First-principles data

rev-vdW-DF2 run on cubic RbLi₃I₄ (No. 221) (remark: doubtful: the cell and its end members may not have kept one structure) finished: energy of mixing from RbI and LiI in the Fm-3m structure = 152.1 meV/atom
PET-OMAD-S (machine-learned potential) run on cubic Rb₃LiI₄ (No. 221) (remark: doubtful: the cell and its end members may not have kept one structure) finished: energy of mixing from RbI and LiI in the Fm-3m structure = 90.64 meV/atom
DFT-r2SCAN run on RbLiI2 (P4/mmm) (remark: doubtful: it includes the strain energy of another functional's geometry) finished: energy of mixing from RbI and LiI in the Fm-3m structure = 150.5 meV/atom